DFT results

With PBEsol, we obtain for CsNaInBi (R3m) a calculated bandgap energy of 0.39 eV.